r²SCAN gives a trivalent silicon defect (neighbors: 2 Ge + 1 O) near the interface of Si-lattice-matched strained Si0.75Ge0.25(001) with a HfO2-on-SiO2 dielectric (0.4 Å into the Si0.75Ge0.25 from interface 4, the lower (001) face of Si0.75Ge0.25 against SiO2, total charge +1, reaction: Si-H + H on an anion → bare Si + H2) (remark: one path at one site in one model; the reactants have a lower arrangement; the same calculation in HSE06 missed its lab check) an initial state (IS) energy with the zero set at the noninteracting neutral dangling bond, gas-phase H2 and Si0.75Ge0.25 valence-band-edge hole of -0.04 eV.